Compound & System & Method & Remark & Result \\
\hline
amorphous SiO$_{2}$ surface with an OH density of 4.1 nm⁻² & reaction O-H* + Ru(dmbd)(CO)3 → O-Ru(CO)3(dmbd·H)* (Ru(dmbd)(CO)3 = tricarbonyl(2,3-dimethylbutadiene)ruthenium) at a full inhibitor layer of (dimethylamino)trimethylsilane (bound by SiMe3(NMe2) + H* → SiC3H9* + C2H7N; 2.8 per nm²), less one molecule per cell,, surface cell area 1.45 nm² & HSE06-D3(BJ)//r²SCAN+rVV10 & not checked against measurements; one patch of a glass that a learned potential made; the slab has a lower form & apparent activation energy relative to the separated reactants 1.52 eV; activation barrier relative to the adsorbed state 2.22 eV; reaction energy from the separated reactants to the adsorbed products 0.41 eV \\
bare (0001) face of ruthenium & reaction Ru(tmm)(CO)3 → Ru(tmm)(CO)2* + CO* (Ru(tmm)(CO)3 = tricarbonyl(trimethylenemethane)ruthenium) at a full inhibitor layer of butylamine (bound by BuNH2 → C4H10N* + ½ H2; 2.5 per nm²), surface cell area 1.57 nm² & rev-vdW-DF2//r²SCAN+rVV10 & not checked against measurements; from a constrained structure, not a true saddle; the inhibitors move aside, over an unknown barrier; the top may be a constrained point on the way into the layer & apparent activation energy relative to the separated reactants 0.69 eV; ΔE$_{TS}$ = E$_{TS}$(with inhibitor) − E$_{TS}$(without inhibitor), best site on each surface 4.02 eV \\
bare TiN(100) slab & reaction [C6H5S]* + Ru(tmm)(CO)3 → [C6H5S]Ru(tmm)(CO)2* + CO (Ru(tmm)(CO)3 = tricarbonyl(trimethylenemethane)ruthenium) at a full inhibitor layer of benzenethiol (bound by PhSH → C6H5S* + ½ H2; 2.8 per nm²), surface cell area 1.78 nm² & r²SCAN+rVV10 & not checked against measurements; a higher saddle may lie on the way; a spectator ligand has slipped on or left its metal; an unconfirmed saddle & apparent activation energy relative to the separated reactants 0.98 eV \\
bare (110) face of tungsten & reaction [C2H3O2]* + Hf(OiPr)4 → OiPr* + [C2H3O2]Hf(OiPr)3* (Hf(OiPr)4 = tetraisopropoxohafnium) at a full inhibitor layer of acetic acid (bound by AcOH → C2H3O2* + ½ H2; 7.4 per nm²), surface cell area 1.48 nm² & rev-vdW-DF2//r²SCAN+rVV10 & not checked against measurements; from a constrained structure, not a true saddle & apparent activation energy relative to the separated reactants 6.70 eV; activation barrier relative to the adsorbed state 7.45 eV \\
amorphous Al2O3 with 7.2 OH per nm² & reaction OH* + benzotriazole → C6H4N3* + H2O, 1.11 nm² cell & HSE06-D3(BJ)//r²SCAN+rVV10 & r2SCAN+rVV10 missed its lab check on barriers; a higher saddle may lie on the way; one patch of a glass that a learned potential made; other bonds change too; the slab has a lower form & apparent activation energy relative to the separated reactants -1.02 eV \\
amorphous HfO$_{2}$ surface with an OH density of 6.7 nm⁻² & reaction O-H* + Hf(NMe2)4 → O-Hf(NMe2)3* + HNMe2 (Hf(NMe2)4 = tetrakis(dimethylamido)hafnium) at a full inhibitor layer of benzenethiol (bound by PhSH + OH* → C6H5S* + H2O; 4.2 per nm²), surface cell area 1.19 nm² & HSE06-D3(BJ)//r²SCAN+rVV10 & not checked against measurements; from a constrained structure, not a true saddle; one patch of a glass that a learned potential made & apparent activation energy relative to the separated reactants 2.33 eV; activation barrier relative to the adsorbed state 3.16 eV; ΔE$_{TS}$ = E$_{TS}$(with inhibitor) − E$_{TS}$(without inhibitor), best site on each surface 4.39 eV \\
a-Si$_{3}$N$_{4}$ with 4.3 NH$_{2}$/nm² and 4.3 NH/nm² & reaction N-H* + Ru(EtCp)2 → N-Ru(EtCp)* + EtCpH (Ru(EtCp)2 = bis(ethylcyclopentadienyl)ruthenium) at a full inhibitor layer of butyltrihydroxysilane (bound by Si(nBu)(OH)3 + NH2* → SiC4H11O3* + NH3; 3.4 per nm²), less one molecule per cell,, surface cell area 1.16 nm² & optB88-vdW//r²SCAN+rVV10 & not checked against measurements; an unconfirmed saddle; its edge-sharing tetrahedra may be unusually reactive; one patch of a glass that a learned potential made; the reference layer relaxed to a lower form; the slab has a lower form & apparent activation energy relative to the separated reactants 1.96 eV; activation barrier relative to the adsorbed state 3.59 eV; ΔE$_{TS}$ = E$_{TS}$(with inhibitor) − E$_{TS}$(without inhibitor), best site on each surface 0.66 eV \\